Computed values

| Crystal | Space group | System | Functional | Remark | Result |
|---|---|---|---|---|---|
| CoPdZn2 | Fm-3m | - | DFT (PBEsol) | - | formation energy per atom -0.2 eV per atom |
| Au3SeF | Pmma, No. 51 | - | r2SCAN+rVV10 | - | magnetic moment 0.0 μB per atom |
| Mg3Au2Al5 | C2/m, No. 12 | - | DFT (r2SCAN) | - | magnetic moment 0.0 μB per atom |
| Ta2NbO8 | Cmm2, No. 35 | - | hybrid DFT (HSE06) | - | calculated energy gap 0.0 eV |
| Zr3RuO | Cmcm, No. 63 | - | DFT (r2SCAN) | - | crystallographic density Dx 7.73 g cm⁻³; energy relative to competing phases 50 meV/atom; cohesive energy 6.67 eV per atom; DOS at the Fermi level 0.49 per eV per atom |
| Co7H | R-3m, No. 166 | u: 6.8, double counting: fixed, kelvin: 600 | PBEsol+DMFT at 600 K with U = 6.8 eV and a fixed double counting, paramagnetic | - | band gap of the paramagnetic state from DMFT 0.0 eV; mass enhancement m*/m from DFT+DMFT 1.90; Sommerfeld coefficient γ per formula unit from DMFT 79.6 mJ/(mol K²); max. long-lived local moment mz (DMFT, PM phase) 0.70 μB; largest single-axis instantaneous local moment from dynamical mean-field theory 1.59 μB |
| ScZrAsTe3 | Pmmm, No. 47 | - | DFT (r2SCAN) | - | formation energy per atom -1.1 eV per atom |
| Ag2GeO3 (silver metagermanate) | Cmc21, No. 36 | - | hybrid DFT (HSE06) | relaxed again to an a axis 7% longer than its try's | position of the strongest Raman peak above 50 cm⁻¹ (HSE06) 791 cm⁻¹; HSE06 differential Raman cross section per unit volume of the most intense peak above 50 cm⁻¹ 286.4 10⁻⁹ per cm and steradian; sum of HSE06 scattering efficiencies of all Raman peaks above 50 cm⁻¹ excluding longitudinal optical phonons 569.1 10⁻⁹ per cm and steradian; fraction of the total integrated Raman intensity in the strongest peak (HSE06) 50 %; highest Γ-point phonon frequency without LO–TO splitting (HSE06) 824 cm⁻¹ |
| GeV2O7 | R-3c, No. 167 | - | r2SCAN+rVV10 | - | magnetic moment 0.0 μB per atom |
| W3RhP2 | I-4m2, No. 119 | - | r2SCAN+rVV10 | - | crystallographic density Dx 13.56 g cm⁻³; energy relative to competing phases 113 meV/atom; cohesive energy 6.67 eV per atom; DOS at the Fermi level 0.34 per eV per atom |
| RhSeF | P63mc, No. 186 | - | DFT (r2SCAN) | - | magnetic moment 0.0 μB per atom |
| AuGeP | Cc, No. 9 | - | diffusion Monte Carlo on cohesion (with LDA's fixed nodes) | - | DMC cohesive energy 3.59 eV per atom |
| MgIn2Sb2 | R-3m, No. 166 | - | r2SCAN+rVV10 | - | bulk modulus B 45 GPa |
| LiMgCr6GaC3 | P312, No. 149 | - | DFT (r2SCAN) | - | shear modulus G 63 GPa; Young's modulus (Y) 157 GPa |
| Sm4EuNi3C | Pmmn, No. 59 | - | DFT (r2SCAN) | - | average volume per atom 23 Å^3/atom |
| NbO(SeO3)F | P21/c, No. 14 | - | r2SCAN+rVV10 | - | average volume per atom 14 Å^3/atom |
| Co3Pd5 | P4/nmm, No. 129 | - | DFT (r2SCAN) | - | shear modulus G 68 GPa; Young's modulus (Y) 182 GPa |
| Mn3Fe4Pd | Fmmm, No. 69 | - | DFT (r2SCAN) | - | spin-spiral energy gain over the lowest collinear state 0.0 meV per magnetic atom; twist rate of the spin spiral 0 ° per nm; spin-spiral turn angle between the closest neighbors that turn, measured from collinear alignment 0.00 ° |
| YZrAsS5 | P21/c, No. 14 | spin-unpolarized | r2SCAN+rVV10 | - | average volume per atom 21 Å^3/atom |
| Mg3NiO4 | Pm-3m, No. 221 | - | DFT (r2SCAN) | - | crystallographic density Dx 4.42 g cm⁻³; cohesive energy 5.18 eV per atom |
| Zn2NCl | Pna21, No. 33 | - | hybrid DFT (HSE06) | - | magnetic moment 0.0 μB per atom |
| Co6BeSi12 | Cm | - | DFT (r2SCAN) | - | formation energy per atom -0.3 eV per atom |
| Mn4Co8Si3B | Pm-3m, No. 221 | - | DFT (r2SCAN) | - | shear modulus G 121 GPa; Young's modulus (Y) 312 GPa |
| GeTeS4 | P1, No. 1 | - | r2SCAN+rVV10 | - | average volume per atom 27 Å^3/atom |
| AlB | Im-3 | - | DFT (r2SCAN) | - | formation energy per atom 0.3 eV per atom |
| K2Cu3Ni2F15 | R-3m, No. 166 | - | r2SCAN+U | - | magnetic moment 0.0 μB per atom |
| Ca3ZrO5 | P-1 | - | DFT (r2SCAN) | - | formation energy per atom -3.3 eV per atom |
| (110) LuReN3 surface | Pnma, No. 62 | - | DFT (r2SCAN) | - | surface energy γ 1.4 J/m^2 |
| Ca2NiAg | C2/m, No. 12 | - | DFT (r2SCAN) | - | average volume per atom 26 Å^3/atom |
| Ni2FeSbO6 | R3 | - | r2SCAN+U | - | largest atomic magnetic moment 3.97 μB; magnetization 0.00 T; lowest energy among non-FM spin configurations, referenced to FM -29 meV per magnetic atom |
| MgAl3O | P-3m1 | - | DFT (r2SCAN) | - | average volume per atom 14 Å^3/atom |
| MgRu2O5 | C2/m, No. 12 | - | DFT (r2SCAN) | - | crystallographic density Dx 6.19 g cm⁻³; energy relative to competing phases 48 meV/atom; cohesive energy 5.15 eV per atom; DOS at the Fermi level 0.31 per eV per atom |